| Compound | Space group | Case | Method | Remark | Result | expt. |
|---|---|---|---|---|---|---|
| GaAlAsSb | R3m, #160 | - | PBEsol | - | bulk modulus 61 GPa | - |
| In$_8$Te$_2$Se$_5$S | Pm, #6 | 2D sheet, 2 layers | PBE0@PBE | doubtful | ionisation energy 6.13 eV | - |
| LaYAl$_2$O$_6$ | R32, #155 | Pb substituting for Al (Pb$_{Al}$), 1 in 8 | MS2 | - | net spin magnetisation per cell 1 μB; maximum site-projected spin moment 0.290 μB | - |
| chalcopyrite AgGaSe$_2$ | I$\bar{4}$2d, #122 | Mn substituting for Ag (Mn$_{Ag}$), 1 in 8 | LDA | doubtful: it includes the strain energy of another functional's geometry | energy of substitution 1.11 eV | - |
| HfSnS$_2$Se$_2$ | - | 2D sheet | PBE | - | computed band gap 0.00 eV | - |
| LaYNb2O8 | C2 | Re substituting for Nb (site 2 of 2), 1 in 4 | MACE-MPA-0 (machine-learned potential) | - | energy of substitution 4.82 eV | - |
| Ga$_2$Al$_3$Sb$_5$ | Cm, #8 | - | r2SCAN | - | length of lattice vector a 7.552 angstrom; lattice constant b 4.360 angstrom; c lattice constant 17.97 angstrom | - |
| TaPbS$_2$ | P6$_3$/mmc, #194 | - | PBEsol | - | length of lattice vector a 3.323 angstrom; c lattice constant 17.77 angstrom | a = 3.3 Å (hexagonal) |
| KNaSbNbO$_6$ | F$\bar{4}$3m, #216 | neutral Na-on-Nb antisite (Na$_{Nb}$), 40-atom cell, from the pure elements | PBE | - | ΔE$_f$ 11.88 eV | - |
| PbSiGe2 | R3m | - | PET-MAD-S 1.6 (machine-learned potential) | - | formation energy per atom 0.22 eV atom⁻¹ | - |
| TiCrH (110) | Amm2, #38 | 7.5 Å film | PBE | doubtful | workfunction 3.53 eV | - |
| A-type Lu$_2$O$_3$ (0001) | - | 11.4 Å film | PBEsol | - | CBM depth below vacuum 2.93 eV | Lu2O3 (Ia-3): electron affinity = 2 eV |
| TiNiS$_2$ (010) | Imm2, #44 | 11.2 Å film | MACE-MPA-0 (machine-learned potential) | - | γ$_{surf}$ 0.61 J/m2 | - |
| TiSiC$_2$ | P6$_3$mc, #186 | - | PBEsol | - | formation energy per atom -0.11 eV atom⁻¹ | - |
| CsCl-type VMn (110) | - | 8.1 Å film | PBEsol | doubtful: it includes the strain energy of another functional's geometry | γ$_{surf}$ 3.44 J/m2 | - |
| L10 MnGa | P4/mmm | (110) surface, 9.6 Å film | PBE | - | magnetic moment per atom 1.40 μB/atom | - |
| MnNiF$_4$ | Cmmm, #65 | Cu substituting for Ni (Cu$_{Ni}$), 1 in 4 | PBEsol | - | energy of substitution 0.27 eV | - |
| Cd$_5$HgS$_5$Se | P3m1, #156 | neutral vacant S site (Va$_{S}$) (site 2 of 5), 36-atom cell | PBEsol | - | average outward displacement of the defect's nearest neighbors -0.363 angstrom; maximum host-atom displacement 1.160 angstrom | - |
| CuIn2Te4 | I-4 | Zn substituting for In (site 1 of 2), 1 in 10 | PBEsol | doubtful | electronic density of states near the Fermi level (within about 0.4 eV) 0.474 states/eV per atom | - |
| InAl5Sb6 | C222 | neutral H interstitial, 24-atom cell, from the pure elements | PBEsol | - | ΔE$_f$ 1.20 eV | - |
| YSc$_2$N$_3$ | I4/mmm, #139 | - | SevenNet-l3i5 (machine-learned potential) | - | G$_{VRH}$ 122.3 GPa; polycrystalline Young's modulus (Hill) 296.7 GPa; single-crystal elastic constant C11 337.2 GPa; single-crystal elastic constant C12 84.25 GPa; single-crystal elastic constant C13 94.12 GPa; single-crystal elastic constant C33 333.0 GPa | - |
| In$_2$AlAs$_3$ | Imm2, #44 | - | PBE+D3(BJ) | doubtful: it includes the strain energy of another functional's geometry | formation energy per atom -0.25 eV atom⁻¹ | - |
| NiGe | - | slab model of the (001) surface, about 12 Å thick | LDA | - | electronic density of states near the Fermi level (within about 0.2 eV) 0.458 states/eV per atom | - |
| Sb$_3$Al$_3$P$_2$As$_4$ | Cm, #8 | - | PBEsol | - | volumetric mass density 4.726 g cm⁻³; average nearest-neighbor distance ⟨d$_{NN}$⟩ 2.483 angstrom; length of lattice vector a 15.30 angstrom; lattice constant b 4.004 angstrom; c lattice constant 9.730 angstrom; angle between the a and c axes of the conventional cell 107.7 ° | - |